Simulation summary

Crystal; Space group; Case; Method; Remark; Result
Sr2Ag; Pnma; (001) surface, 11.1 Å film; r²SCAN; -; N(E) within ~0.2 eV of EF 0.681 states/eV per atom
Cu3Pt2Mo3; P-4m2; -; vdW-DF3-opt1; -; N(E) within ~0.4 eV of EF 0.668 states/eV per atom
Ni4Co; I4/m; -; MACE-MPA-0 (machine-learned potential); -; volume per atom 11.0 Å3/atom
fcc iron; -; Al at a substitutional site, 1-in-27 replacement; optB88-vdW; -; "N(E) within ~0.4 eV of EF 1.368 states/eV per atom; spin polarisation of the electronic states near the Fermi level -38.08 %; total magnetization of the cell 65.41 μ_B; maximum local spin moment 2.561 μ_B"
CoCeGeH; P4/nmm; -; PBEsol; -; formation enthalpy -0.65 eV/atom
Pd8CoFe2; C2/m; -; PBEsol; -; "length of lattice vector a 13.75 Å; unit cell dimension b 3.812 Å; c-axis lattice parameter 5.974 Å; density ρ 11.20 g/cm³; nearest-neighbor distance averaged over all atoms 2.618 Å; interaxial angle β in the conventional cell 104.6 deg"
Hg5CrO6; C2/c; Ag incorporated on the Hg sublattice (site 1 of 3), 1-in-10 replacement; HSE06; doubtful: it includes the strain energy of another functional's geometry; substitution energy 0.83 eV
ZnCa2SrO4; Cmcm; -; WC; doubtful: it includes the strain energy of another functional's geometry; formation enthalpy -2.56 eV/atom